First-principles data

[r2SCAN+rVV10] Q³ α-cristobalite SiO2(101) surface (4.9 SiOH nm⁻²), band of the antisymmetric Ge-O stretch of OH bonded to Ge (mixed with the Ge-O stretch of O bonded to Ge and Hf; torsion of OH bonded to Ge; one mode per cell) at the reacting site after the step Ge-O-H* + Hf(NMe2)4 → Ge-O-Hf(NMe2)3* + HNMe2 (earlier: GeCl4 binds at O-H and loses Cl as HCl, then H2O replaces the grafted group's Cl with OH, releasing HCl (three times)), 1.6 nm² cell (remark: not checked against measurements; the product may have lower forms): out-of-plane IR intensity per cell = 6.1 km/mol
[r2SCAN+rVV10] clean (2 × 1) Si(001) surface, band of the Si-H stretch of SiH bonded to C and two Si (one mode per cell) at the reacting site after the step SiH4(g) → SiH3* + H* (at the two atoms of one dimer (bare Si and bare C)), 2.4 nm² cell (remark: not checked against measurements; the structure has an imaginary mode, so may not be a minimum; the product may have lower forms): out-of-plane IR intensity per cell = 9.5 km/mol
[DFT-PBEsol] β-Si3N4(0001) (NH2: 6.0 nm⁻², NH: 6.0 nm⁻²), band of the antisymmetric N-H stretch of weakly hydrogen-bonded NH2 bonded to Hf and Si (one mode per cell) at the reacting site before the step N-HfCl3* + N2H4 → N-HfCl2(NHNH2)* + HCl (earlier: HfCl4 binds at N-H and loses Cl as HCl), 1.5 nm² cell (remark: not checked against measurements; rough, from few k-points): IIR per cell (in-plane, x + y) = 140 km/mol